First-principles data

[MACE-MPA-0 (machine-learned potential)] MgCdZn₂O₄ (R3m), +3% biaxial strain in the (11-20) plane: energy relative to the unstrained cell = 13.62 meV/atom, mean in-plane stress, positive in tension = 5.412 GPa
[PBEsol] Pb₃Mg₂Se₅ (R3̄m), on the lattice of Pb3Cd2Se5: computed band gap = 0.38 eV
[PBEsol] VCr2GaO6 (R3) (remark: not the ground state): computed band gap = 0.00 eV
[r2SCAN+D3(BJ)-ATM] C₆H₄Br₂O₂Se (Pc), at 0.5 GPa (remark: doubtful): hole mass (harmonic mean over directions) = 4.713 m_e
[HSE06] Zr₃VIn₂C₂ (P3m1): volume = 16.9 Å³ per atom
[PBEsol] Sc₅AlN₆ (P4/mmm): volume = 10.8 Å³ per atom
[LDA] In₃GaN₄ (I4̄2m): computed band gap = 0.00 eV
[r2SCAN] Cd2STe (R3m), R3m order with 38% unlike pairs: formation energy = -0.63 eV per atom